First-principles data

wurtzite-structure AlN containing 16.7 at.% zinc and 16.7 at.% hafnium relative to total cations ((0001) film at +2% biaxial strain, one quasi-random Al32Zn8Hf8N48 cell, single domain) was studied in r²SCAN+rVV10 (remark: this method missed its lab check), where its effective thin-film piezoelectric coefficient d33,f (substrate-clamped, along the surface normal) equals 12.43 pm/V.